Computed values

- orthorhombic Hf<sub>3</sub>ZrCN<sub>3</sub> (#25): PET-MAD-S 1.6 (machine-learned potential) formation energy -1.77 eV per atom
- Na2ScMnF7 (Ima2): PBE+U formation energy -3.46 eV per atom
- Co2Pt2GeSi3 (Pm): revPBE (remark: doubtful: it includes the strain energy of another functional's geometry) formation energy -0.51 eV per atom
- orthorhombic Sc<sub>7</sub>BN<sub>8</sub> (#65): DFT-LDA formation energy -1.79 eV per atom
- trigonal Al<sub>4</sub>SeS<sub>3</sub> (#156): PET-OMat-S+D3(BJ) (machine-learned potential) formation energy -0.84 eV per atom
- cubic BaSrHfZrO<sub>6</sub> (#216): DFT (PBEsol) formation energy -3.44 eV per atom
- Ca2AlTaO6 (P4/mmm): DFT-LDA formation energy -3.37 eV per atom
- hexagonal Ir<sub>2</sub>Co<sub>3</sub>Al<sub>5</sub> (#187): PET-OMat-S (machine-learned potential) formation energy -0.01 eV per atom
- trigonal Ca<sub>2</sub>SbI (#156): DFT (PBE) formation energy -1.28 eV per atom
- monoclinic Ta<sub>2</sub>Nb<sub>3</sub>CN<sub>4</sub> (#8): r²SCAN+rVV10 (remark: doubtful: it includes the strain energy of another functional's geometry) formation energy -1.23 eV per atom
- monoclinic SnHgSeTe (#6): DFT (PBEsol) formation energy -0.23 eV per atom
- Al2PSb (F-43m): rSCAN (remark: doubtful: it includes the strain energy of another functional's geometry) formation energy -0.44 eV per atom
- HfSiC2 (P63mc): DFT (PBE) formation energy -0.05 eV per atom
- CrMnB8 (P2/m): DFT (PBEsol) formation energy -0.34 eV per atom
- orthorhombic SnTiN<sub>2</sub> (#46): DFT (PBE) (remark: doubtful: it includes the strain energy of another functional's geometry) formation energy -0.61 eV per atom
- monoclinic RuNiSi<sub>2</sub> (#4): DFT (r2SCAN) formation energy -0.59 eV per atom